First-principles data

Task: estimate the r2SCAN+rVV10 result for an N atom (in C8H26N4Zr; bonded to H, 2 C and Zr; donating an H bond to O; one of 2 alike) of reacted Zr(NMe2)4 (turned into C8H26N4Zr (with H2 from the slab, on O)) on hydroxylated monoclinic HfO2(001), with 7.6 bridging OH per nm² (coverage 0.95 per nm²) (remark: other products may be lower).
Answer: N-H bond distance 1.04 Å, N-C bond distance 1.47 Å, N-Zr bond distance 2.39 Å, H···O distance of the donated hydrogen bond 1.75 Å and height h above the top non-H atom of the adsorbate-free slab 2.0 Å

Q: What does r2SCAN+rVV10 give for a surface N atom (bonded to H and 2 Si; 0.3 Å below the adsorbate-free surface's top heavy atom) beside reacted dicobalt hexacarbonyl tert-butylacetylene (split into C12H9Co2O6 (on N and Si) and H (on N)) on bare β-Si3N4(0001) (coverage 0.67 per nm²) (remark: the surface is metastable, as it has a lower form; other products may be lower)?
A: The N-H bond distance is 1.02 Å, the smallest bonded N–Si distance is 1.67 Å and the length of the longest nitrogen–silicon bond is 1.77 Å.

Q: What does r2SCAN+rVV10 give for an N atom (in NH2; bonded to 2 H, and to Si of the surface) of reacted NH (turned into NH2 (with H from the slab, on Si)) on Si$_{0.5}$Ge$_{0.5}$(100)(2×1) surface with one hydrogen atom bonded to each end of every dimer (coverage 0.82 per nm²) (remark: one random arrangement of the alloy; other products may be lower)?
A: The N-H bond distance is 1.01 Å, the length of the N-Si bond to the substrate is 1.72 Å and the height h above the top non-H atom of the adsorbate-free slab is 1.5 Å.

Q: What does r2SCAN+rVV10 give for an N atom (in C8H20N2Si; bonded to H, C and Si) of reacted SiH2(NHtBu)2 (split into C8H20N2Si (on Ir) and 2 × H (on Ir)) on bare Ir(111) slab (coverage 0.63 per nm²) (remark: other products may be lower)?
A: The N-H bond distance is 1.02 Å, the N-C bond distance is 1.49 Å, the N-Si bond distance is 1.71 Å and the height h above the top non-H atom of the adsorbate-free slab is 3.3 Å.

Q: What does r2SCAN+rVV10 give for an N atom (in NH2; bonded to 2 H, and to 2 W of the surface) of the adsorbed product of the step NH3 → NH2* + H* (NH3 dissociates at a bond to H) on W(110) slab with a p(2×1) array of O adatoms in threefold-coordinated hollows (½ monolayer) (coverage 0.88 per nm²) (remark: the product may have lower forms)?
A: The N-H bond distance is 1.02 Å, the d$_{min}$(N_ads–W_surf) is 2.13 Å, the largest N(adsorbate)–W(surface) bond distance is 2.15 Å and the height h above the top non-H atom of the adsorbate-free slab is 0.6 Å.